DFT results

Q: What does r2SCAN+rVV10 give for a vacuum-separated HfO2 (001) slab containing 7 cation layers and constructed from the monoclinic structure (space group P21/c) (adsorbate-free) (remark: not checked against measurements)?
A: The mean d(M–O_2c) at the surface is 2.03 Å, the avg. Bader charge of surface O (CN = 2) is -1.28 e, the mean d(M–O_3c) at the surface is 2.04 Å, the avg. Bader charge of surface O (CN = 3) is -1.27 e, the mean d(M–O_4c) at the surface is 2.23 Å and the avg. Bader charge of surface O (CN = 4) is -1.36 e.